Computed values

[DFT-r2SCAN] (112̄0) rhombohedral RhCoPt₂ surface in R3̄m, #166, 9.4 Å thick film: density of states within about 0.2 eV of the Fermi energy = 1.125 states/eV per atom, spin polarisation of the electronic states near the Fermi level = -34.58 %, maximum spin magnetic moment on a single atom = 2.277 μB
[OFR2] rhombohedral Zr₂Ti₂C₃N in R3̄m, #166: density of states within about 0.2 eV of the Fermi energy = 0.239 states/eV per atom
[DFT-PBEsol] (100) tetragonal LaGa₃Al surface in I4mm, #107, 11.2 Å thick film: density of states within about 0.2 eV of the Fermi energy = 0.357 states/eV per atom
[DFT-HSE06] (110) tetragonal Mg₃RhCu₂ surface in P4/mmm, #123, 11.1 Å thick film (remark: doubtful): density of states within about 0.2 eV of the Fermi energy = 0.360 states/eV per atom
[WC] (110) tetragonal La₂ScAg surface in P4mm, #99, 10.0 Å thick film: density of states within about 0.2 eV of the Fermi energy = 1.304 states/eV per atom
[r2SCAN+rVV10] (001) monoclinic NiPS surface in P2₁/c, #14, 10.9 Å thick film: density of states within about 0.2 eV of the Fermi energy = 0.473 states/eV per atom
[rMS-RPBEl] Mn2Al in I4/mmm, (101) surface, 10.5 Å film (remark: doubtful): density of states within about 0.2 eV of the Fermi energy = 1.067 states/eV per atom
[EV93] Rh2CoCu2Al5 in Amm2: density of states within about 0.2 eV of the Fermi energy = 0.372 states/eV per atom, spin polarisation of the electronic states near the Fermi level = 4.46 %, maximum spin magnetic moment on a single atom = 0.550 μB
[r2SCAN+rVV10] tetragonal Ta₄Mn in I4/m, #87: density of states within about 0.2 eV of the Fermi energy = 0.778 states/eV per atom
[DFT-PBEsol] (001) tetragonal LiUN₂ surface in I4₁/amd, #141, 8.3 Å thick film: density of states within about 0.2 eV of the Fermi energy = 1.008 states/eV per atom, spin polarisation of the electronic states near the Fermi level = 97.60 %, maximum spin magnetic moment on a single atom = 0.854 μB
[DFT-PBEsol] (101) tetragonal ScTi₂Ga₄ surface in I4/mmm, #139, 4.2 Å thick film: density of states within about 0.2 eV of the Fermi energy = 1.698 states/eV per atom
[r2SCAN+rVV10] tetragonal Fe₂PtPdNi₂ in P4/mmm, #123: density of states within about 0.2 eV of the Fermi energy = 0.923 states/eV per atom, spin polarisation of the electronic states near the Fermi level = -65.20 %, maximum spin magnetic moment on a single atom = 3.178 μB
[DFT-r2SCAN] cubic CaYAuAg in F4̄3m, #216: density of states within about 0.2 eV of the Fermi energy = 0.655 states/eV per atom, mean Fermi speed = 6.084 10⁵ m/s
[r2SCAN+SOC] MgZrSb in I4/mmm: density of states within about 0.2 eV of the Fermi energy = 0.473 states/eV per atom
[r2SCAN+SOC] (001) tetragonal ScAu₄ surface in I4/m, #87, 8.1 Å thick film: density of states within about 0.2 eV of the Fermi energy = 0.521 states/eV per atom
[HSE12+SOC] tetragonal TiNbSe in P4/nmm, #129, 2D form, thickness 1 layer: density of states within about 0.2 eV of the Fermi energy = 0.397 states/eV per atom